Computed values

Mn₃Fe₃SbP₂ (P-6) / revTPSS / DOS within ~0.4 eV of E_F: 0.523 states/eV per atom / spin polarization near E_F: -34.39 % / highest spin magnetic moment among all atomic sites: 2.959 Bohr magnetons
MoAl₂ (P4/mmm), neutral molybdenum monovacancy (V_Mo), 36-atom simulation cell / r²SCAN / DOS within ~0.4 eV of E_F: 0.443 states/eV per atom